{"compound": "Mo2N", "space_group": "I41/amd", "system": "dilute Al solute", "method": "r2SCAN", "remark": "it replaces Mo", "enthalpy of solution at saturation [eV]": 1.74, "ΔV [Å³ per solute atom]": -1.7}
{"compound": "fluorite-type PtSn2", "system": "dilute Mn impurity", "method": "r2SCAN", "remark": "it replaces Sn", "enthalpy of solution at saturation [eV]": -0.31, "ΔV [Å³ per solute atom]": -11.8, "impurity magnetic moment [Bohr magnetons]": 4.4}
{"compound": "TiSi2-type titanium digermanide", "system": "dilute Ge-site B", "method": "r2SCAN", "enthalpy of solution at saturation [eV]": 2.76, "ΔV [Å³ per solute atom]": -8.4}
{"compound": "ScZrN2", "space_group": "P4/mmm", "system": "dilute Ni impurity", "method": "r2SCAN", "remark": "it replaces Sc", "enthalpy of solution at saturation [eV]": 1.40, "ΔV [Å³ per solute atom]": -2.8, "impurity magnetic moment [Bohr magnetons]": 1.5}
{"compound": "La3Ni3Zn", "space_group": "Cmcm", "system": "dilute Nb impurity", "method": "r2SCAN", "remark": "it replaces Zn", "enthalpy of solution at saturation [eV]": 1.18, "ΔV [Å³ per solute atom]": 6.9}
{"compound": "Zr2TaRu5Si2", "space_group": "P4/mbm", "system": "dilute Ga impurity", "method": "r2SCAN", "remark": "it replaces Ta", "enthalpy of solution at saturation [eV]": -0.04, "ΔV [Å³ per solute atom]": -3.7}
{"compound": "Y5Pd2In4", "space_group": "Pbam", "system": "dilute Si solute", "method": "r2SCAN", "remark": "it replaces In", "enthalpy of solution at saturation [eV]": 0.71, "ΔV [Å³ per solute atom]": -9.0}
{"compound": "Sr3Al2Ge2", "space_group": "Immm", "system": "dilute Ag solute", "method": "r2SCAN", "remark": "it replaces Al", "enthalpy of solution at saturation [eV]": 0.09, "ΔV [Å³ per solute atom]": 4.8}